First-principles data

(101) surface of α-cristobalite SiO2 with a single-silanol density of 4.9 nm⁻², etch step (*O)3Si(CH3) + H2O(g) → (*O)2Si(CH3)(OH) + *OH (H2O breaking the Si-O back bond), cell area 1.63 nm² by transition-state theory on HSE06-D3(BJ)//r²SCAN+rVV10 with a ωB97M-V cluster correction (remark: r2SCAN+rVV10 missed its lab check on barriers) -> log10 of the forward rate constant (s⁻¹) at 25 °C, starting from the adsorbed reactant -24.2, log10 of the forward rate constant (s⁻¹) at 250 °C, starting from the adsorbed reactant -8.5, log10 of the forward rate constant (s⁻¹) at 600 °C, starting from the adsorbed reactant -0.2